{"compound": "AlSCl", "space_group": "P2_1/m", "system": "neutral chlorine self-interstitial, periodic cell with 48 atoms", "method": "optB88-vdW", "remark": "doubtful", "net spin magnetisation per cell [μB]": 0.000, "maximum local spin moment [μB]": 0.000}
{"compound": "Mn2AuN", "space_group": "R-3m", "system": "neutral gold-site vacancy, periodic cell with 28 atoms", "method": "DFT (PBEsol)", "average DOS within approximately ±0.4 eV of the Fermi level [states/eV per atom]": 0.630, "spin polarisation in the vicinity of the Fermi level [%]": -36.27, "net spin magnetisation per cell [μB]": 32.09, "maximum local spin moment [μB]": 2.192}
{"compound": "VIr2Al8", "space_group": "Immm", "method": "r2SCAN meta-GGA", "average DOS within approximately ±0.4 eV of the Fermi level [states/eV per atom]": 0.174}
{"compound": "Zr5Ga3", "system": "(101) thin film, with a thickness of about 7 Å", "method": "HSE06 hybrid DFT", "WF [eV]": 3.72}